DFT results

gaseous n-Si4H10⁻, doublet, anion of: tetrasilane
functional: ωB97X-D3(BJ)
shortest Si-H bond length: 1.501 Å
longest Si-H bond length: 1.514 Å
shortest Si-Si bond length: 2.382 Å
longest Si-Si bond length: 2.457 Å

gaseous NSi2H6⁻, singlet, anion of: disilylaminyl radical
functional: ωB97X-D3(BJ)
shortest Si-H bond length: 1.510 Å
longest Si-H bond length: 1.518 Å
Si-N bond length: 1.645 Å